Ga₃SiCN₃ in No. 31 by r²SCAN+rVV10, without spin-orbit coupling, averaged at 300 K, over all directions → avg. m_h* 1.01 m0
Y2Te5O13 in P-1 by r²SCAN, averaged at 300 K, over all directions → avg. m_h* 2.80 m0
YSb₁₅O₂₄ in No. 6 by r²SCAN, averaged at 300 K, over all directions → avg. m_h* 5.67 m0
chalcopyrite CuAlSe₂ by r²SCAN, averaged at 300 K, over all directions → avg. m_h* 0.99 m0
TbCoO3 in Pnma by r²SCAN+rVV10, averaged at 300 K → avg. m_h* 4.81 m0
ZnBeSi2N4 in Pc by r²SCAN, averaged at 300 K, over all directions → avg. m_h* 1.42 m0
wurtzite LiCl by r²SCAN+rVV10, averaged at 300 K → avg. m_h* 2.12 m0
gahnite (ZnAl₂O₄) by r²SCAN+rVV10, averaged at 300 K → avg. m_h* 1.81 m0
Sr₃SiO₅ in No. 140 by r²SCAN, averaged at 300 K, over all directions → avg. m_h* 1.89 m0
Cu₂GaBSe₄ in No. 82 by r²SCAN, averaged at 300 K, over all directions → avg. m_h* 0.80 m0
P2-NaCoO2 in P63/mmc by r²SCAN, averaged at 300 K, over all directions → avg. m_h* 4.49 m0
epsilon-In₂S₃ by r²SCAN+rVV10, averaged at 300 K → avg. m_h* 0.97 m0